First-principles data

Formula & System & Theory & Remark & BDE(0 K) [eV] \\
\hline
gas-phase dissociation AlBr3(NCMe) → AlBr3 + MeCN & NCMe: acetonitrile & r²SCAN-D4//ωB97X-D3(BJ) & not checked against measurements & 1.23 \\